[r²SCAN+rVV10] SrB₄O₇ (strontium tetraborate) (space group Pmn2₁, no. 31): shear modulus = 134 GPa, Young's modulus = 317 GPa
[r²SCAN, from the optical spectrum] Zr₃AlC (space group Cmcm, no. 63): plasma energy of the free electrons = 3.73 eV
[r²SCAN+rVV10] Hg₄BeS₅ (space group I4̄, no. 82): formation energy = -0.39 eV per atom
[r²SCAN+rVV10] Cs₂NaVO₄ (space group P2₁/m, no. 11): density = 4.44 g/cm³, energy above competing phases = -37 meV/atom, cohesive energy = 4.81 eV/atom
[Boltzmann equation in r²SCAN+rVV10, with Cd's mass set to 69.2] CdGa4As4S (space group R3m), temperature: 300, mass of: Cd, mass: 69.2: mean lattice thermal conductivity at 300 K by the Boltzmann equation in r2SCAN, with one element's mass changed = 19.30 W/(m K), lattice thermal conductivity in its best direction at 300 K by the Boltzmann equation in r2SCAN, with one element's mass changed = 22.44 W/(m K), lattice thermal conductivity in its worst direction at 300 K by the Boltzmann equation in r2SCAN, with one element's mass changed = 13.01 W/(m K), ratio of the best direction's lattice thermal conductivity to the worst's at 300 K by the Boltzmann equation in r2SCAN, with one element's mass changed = 1.72, mean lattice thermal conductivity with one isotope of each element at 300 K by the Boltzmann equation in r2SCAN, with one element's mass changed = 19.68 W/(m K), mean width of the phonons, as a share of their frequency, at 300 K by the Boltzmann equation in r2SCAN, with one element's mass changed = 0.83 %
[r²SCAN+rVV10] palmierite-type barium orthovanadate, (0001) facet: surface energy = 0.71 J/m²
[phonons alone in r²SCAN, at 300 K] Ho₃Ni₆In₂ (space group Im3̄m, no. 229): mean free path of electrons at 300 K in r2SCAN = 3.7 nm
[r²SCAN] Ti₂Re (space group P3̄m1, no. 164): bulk modulus = 191 GPa
[r²SCAN] Fe₂Pt (space group I4₁/amd, no. 141): volume = 13.4 Å³ per atom
[r²SCAN] ordered In₀.₅Ga₀.₅N (space group I4̄2d, no. 122), (102) facet: ionization potential = 5.55 eV
[r²SCAN with independent particles and HSE06's gap, where absorption reaches 1 per μm] YInSe₂ (space group R3̄m, no. 166) (remark: by direct transitions alone, 1.02 eV above the indirect gap): photon energy at which absorption reaches 1 per μm = 2.27 eV
[Meep, on r²SCAN+rVV10] LiSn2Te3 (space group Immm): wire-grid extinction ratio at 248 nm = 17.2 dB, wire-grid transmittance at 248 nm = 42 %
[derived from AMSET without the carriers' screening of phonons (r²SCAN's bands fitted to HSE06's, with spin-orbit coupling), and from the phonons' Boltzmann equation (r²SCAN+rVV10)] CaMgZnAs2 (space group P3m1), temperature: 900, bands: hse06, carriers: electrons, doping: 19: peak figure of merit with electrons at 900 K for the lattice scaled from 300 K = 1.231
[r²SCAN+U] La₄MgMo₂O₁₂ (space group R3̄, no. 148): volume = 12.6 Å³ per atom
[r²SCAN+rVV10] YSb₃Se₆ (space group P2₁/m, no. 11): shear modulus = 12 GPa, Young's modulus = 32 GPa
[r²SCAN+U] Mg₃V₂O₈ (magnesium orthovanadate) (space group Cmce, no. 64): formation energy = -2.77 eV per atom
[r²SCAN] Ga₂TeS₂ (space group I4₁md, no. 109): shear modulus = 22 GPa, Young's modulus = 54 GPa
[r²SCAN] Bi2Cu(SeO3)4 (space group P21/c) (remark: the magnetic order is undecided): net magnetic moment = 0.05 μB per atom
[vdW-DF-cx] Sc₃S₄ (space group R3m, no. 160): density = 3.15 g/cm³, energy above competing phases = 110 meV/atom, states at Fermi level = 0.27 per eV per atom
[r²SCAN] AgMg₂InSe₄ (space group Cm, no. 8), (010) facet: surface energy = 0.41 J/m²
[Boltzmann equation in the hybrid HSE06] hexagonal gadolinium indate: share of the lattice thermal conductivity that is tunnelling between modes at 300 K by the Boltzmann equation in HSE06 = 5.26 %, mean width of the phonons, as a share of their frequency, at 300 K by the Boltzmann equation in HSE06 = 2.14 %
[r²SCAN+rVV10] Ba₄GaSn₃ (space group Pmm2, no. 25) (remark: the magnetic order is undecided): net magnetic moment = 0.07 μB per atom
[r²SCAN] CuSc5S8 (space group F-43m): calculated least direct gap = 1.23 eV
[HSE06+D3] CuSiPS (space group R3m, no. 160): net magnetic moment = 0.00 μB per atom